Computed values

rev-vdW-DF2 gives Pt3Se6Te2Zr (#156) a formation energy of -0.60 eV/atom.
In experiments on Mg3N2 (Ia-3), the formation enthalpy is -461.8 kJ/mol (298 K). r2SCAN+D3(BJ)-ATM predicts that Mg3N2 (P-3m1) has a formation energy of -0.84 eV/atom.